DFT results

carbon interstitial (C_i) in the vicinity of the Al2O3–4H-SiC(0001) interface, interface 2, Al2O3 against the C face ((000-1)) of 4H-SiC, 5.4 Å into the 4H-SiC, bonded to 1 C and 2 Si when charged +2, to 4 Si when charged -2 by HSE06 (remark: one site in one model; this method missed its lab check) => isotropic C-13 hyperfine coupling of the atom with the most spin (charge state 0) 13.4 MHz
interstitial C near the nitrided SiO2/4H-SiC(11-20) interface, 0.9 Å from interface 2 inside 4H-SiC, 1 C + 2 Si bonds in charge state +2, 4 Si bonds in charge state -2 by HSE06 (remark: one site in one model; the defect moves or rebonds away from this site; this method missed its lab check) => isotropic C-13 hyperfine coupling of the atom with the most spin (charge state -1) 50.3 MHz
C on O's site with added H near the interface of amorphous Al2O3 on amorphous InGa3Zn2O8, 1.0 Å into the amorphous InGa3Zn2O8 from interface 1 by HSE06 (remark: one site in one model; the passivant doesn't stay bonded at the defect; this method missed its lab check) => isotropic C-13 hyperfine coupling of the atom with the most spin (charge state +4) 9.9 MHz
substitutional C at the O site with added H near the interface between amorphous Al2O3 and bixbyite In2O3(001), 0.4 Å deep in a-Al2O3, measured from interface 1 by HSE06 (remark: one site in one model; the passivant doesn't stay bonded at the defect; its depth differs with its charge; this method missed its lab check) => isotropic C-13 hyperfine coupling of the atom with the most spin (charge state +6) 148.6 MHz
interstitial C near the interface of HfO2/SiO2 on Si(001) (model 2), 0.1 Å into the amorphous SiO2 from interface 3, the second interface of SiO2 with HfO2, bonded to 2 O + 1 Si at charge +2, bonded to 1 Hf + 1 O + 1 Si at charge -1 by HSE06 (remark: one site in one model; this method missed its lab check) => isotropic C-13 hyperfine coupling of the atom with the most spin (charge state +1) 137.6 MHz
C_O-H complex near the a-Al2O3/a-InGaZn4O7 interface, 6.6 Å deep in a-InGaZn4O7, measured from interface 1 by HSE06 (remark: one site in one model; the passivant doesn't stay bonded at the defect; this method missed its lab check) => isotropic C-13 hyperfine coupling of the atom with the most spin (charge state +2) 53.6 MHz